Calculated properties

Compound  Method  d(Ti_ads–Si_surf), shortest [Å]  Minimum Ti-Ti bond length between adsorbate and surface [Å]  Internal Ti-Br bond length of the adsorbate [Å]
adsorbed TiBr on the Si termination of C49-TiSi2(021) (indexed with a < c < b)  rev-vdW-DF2  2.51  2.86  2.37